First-principles data

WBeO4N2 (space group P63mc, no. 186) | DFT-r2SCAN | high-frequency dielectric constant ε_∞ (r2SCAN): 2.65
BeZnSi2N4 (space group Pc, no. 7) | DFT-r2SCAN | high-frequency dielectric constant ε_∞ (r2SCAN): 4.56
NaPtRhO4 (space group Pnma) | DFT-r2SCAN | high-frequency dielectric constant ε_∞ (r2SCAN): 8.47
hexagonal cadmium(II) telluride | DFT-r2SCAN | high-frequency dielectric constant ε_∞ (r2SCAN): 7.28; vs measured: CdTe (F-43m): electronic permittivity 7.3